crystal	space group	system	functional	remark	result
Zn2TiMg	P4/mmm	neutral Mg monovacancy (V_Mg), 32-atom supercell	r²SCAN	-	electronic DOS in a window of about ±0.4 eV centered on the Fermi energy 0.540 states/eV per atom
ZrTaO4	P-1	V substituting for Zr, 1 in 6	r²SCAN	doubtful	total spin moment ms of the cell 0.222 μ_B
Co4Sc3LaGe2Si2	I4mm	-	r²SCAN	-	electronic DOS in a window of about ±0.4 eV centered on the Fermi energy 0.668 states/eV per atom; G_VRH 44.29 GPa; polycrystalline Young's modulus (Hill) 112.2 GPa; mixing enthalpy with respect to P4mm La2Co2GeSi and P4mm Sc2Co2GeSi 60.16 meV atom⁻¹; polycrystalline Poisson's ratio ν (Hill average) 0.267; polycrystalline longitudinal sound velocity 4.901 km/s
Ga2In4As5Sb	P2	-	HSE06	-	calculated largest energy gap near the Fermi level 0.402 eV; calculated energy gap between occupied and unoccupied states 0.402 eV
SnInAu2	Pmmn	-	GGA-PBEsol	-	enthalpy of formation -0.23 eV/atom
Sn2Si6C7Ge	Cm	-	r²SCAN+SOC	-	electronic DOS in a window of about ±0.4 eV centered on the Fermi energy 0.061 states/eV per atom
Al2CuPt2Ti	P2/m	-	GGA-PBEsol	without LO-TO splitting	maximum zone-center phonon frequency (no LO-TO splitting) 442 cm⁻¹
Ni2LiSi	Fm-3m	substitutional Sb on the Si site (Sb_Si), on 1 of 8 sublattice sites	AM05	doubtful: it includes the strain energy of another functional's geometry	substitution energy 1.20 eV
BiO2	P-1, no. 2	substitutional Ir on the Bi site (6-fold site), 1 in every 12 substituted	mBEEF	-	total spin moment ms of the cell 2.003 μ_B; maximum site-projected spin moment 1.046 μ_B
ZnAg4Mg2Ba	R-3m	substitutional Au on the Ag site (Au_Ag) (13-fold site), on 1 of 16 sublattice sites	MVS	-	electronic DOS in a window of about ±0.4 eV centered on the Fermi energy 0.429 states/eV per atom
RuCo3La2Ge4	C222	-	r²SCAN	-	electronic DOS in a window of about ±0.4 eV centered on the Fermi energy 0.574 states/eV per atom; degree of spin polarisation around EF 7.44 %; maximum site-projected spin moment 0.903 μ_B
Sn3GeSSe7	P3m1	substitutional Bi on the Se site (Bi_Se) (site 6 of 7), on 1 of 21 sublattice sites	HSE06+D3(BJ)	-	calculated energy gap between occupied and unoccupied states 0.000 eV
V3Nb2HfN6	P3m1	neutral Hf-on-vanadium antisite defect (Hf_V) (site 2 of 3), 48-atom supercell, referenced to the pure elements	r²SCAN+SOC	-	E_f -1.31 eV
GaAl5Se6	Cm	-	r²SCAN+D3(BJ)	-	volume 24.8 Å3/atom
In2SeS	P63mc	neutral In monovacancy (V_In) (site 2 of 4), 48-atom supercell, referenced to the pure elements	rVV10	-	E_f 2.61 eV
(100) Ir2HfSc surface	I4/mmm	t_film = 4.4 Å	r²SCAN+D3(BJ)	-	calculated energy band gap 0.00 eV
Sn2CdPbS4	C2/m	-	GGA-PBEsol	-	compression modulus 59 GPa
In2MnNiO6	P21/c	(010) surface, 10.6 Å film	r²SCAN	-	E_surf 1.52 J/m^2
Hf2AsP	R3m	(11-20) surface, 5.5 Å film	r²SCAN+SOC	-	vacuum work function 4.21 eV
(001) Pb4S3Se surface	P21/m	t_film = 11.9 Å	HSE06	-	EA 2.97 eV
V3WMn4	Pmmm	neutral Mn-on-V antisite (8-fold site), 32-atom cell	GGA-PBEsol	-	electronic DOS in a window of about ±0.4 eV centered on the Fermi energy 0.740 states/eV per atom; degree of spin polarisation around EF 12.71 %; total spin moment ms of the cell 3.111 μ_B; maximum site-projected spin moment 2.364 μ_B
Pd2Te	I4/mmm	(001) surface, 8.2 Å film	rev-vdW-DF2	-	electronic DOS in a window of about ±0.2 eV centered on the Fermi energy 0.652 states/eV per atom
Sc2InHf2N5	C2/m	-	r²SCAN	-	electronic DOS in a window of about ±0.4 eV centered on the Fermi energy 0.224 states/eV per atom
orthorhombic WP2	-	-	HSE06	-	electronic DOS in a window of about ±0.4 eV centered on the Fermi energy 0.125 states/eV per atom
Ti2Zr3C4N	Imm2	-	SCAN+rVV10	doubtful: it includes the strain energy of another functional's geometry	mixing enthalpy with respect to Immm Ti5C4N and Immm Zr5C4N 83.53 meV atom⁻¹
Ti5Ba2O9	P4/mmm	-	HSE12s	-	electronic DOS in a window of about ±0.4 eV centered on the Fermi energy 0.255 states/eV per atom
(100) CoBa2B2O6 surface	C2/m	t_film = 12.5 Å	r²SCAN+rVV10	not the ground state	maximum site-projected spin moment 2.663 μ_B
MnNi5	Cmmm	(100) surface, 5.2 Å film	vdW-DF-cx	doubtful: it includes the strain energy of another functional's geometry	E_surf 3.02 J/m^2
(11-20) PdIrRu surface	P3m1	t_film = 8.1 Å	r²SCAN+SOC	-	vacuum work function 4.67 eV
Pd5LaCaP2	P4/mmm	substitutional Zr on the La site (Zr_La), on 1 of 4 sublattice sites	r²SCAN	-	cell length a 4.196 Å; unit cell dimension c 8.721 Å; average bond length at the dopant site (16 nearest neighbors) 3.103 Å; relative change in volume per atom -1.553 %
LaScTl2Se4	P2/m	Cd substituting for Tl (site 2 of 2), 1 in 8	LDA	-	calculated largest energy gap near the Fermi level 0.457 eV; calculated energy gap between occupied and unoccupied states 0.000 eV
(10-10) V3Ag2S6Se surface	P-62m	t_film = 9.4 Å	GGA-PBEsol	-	E_surf 1.13 J/m^2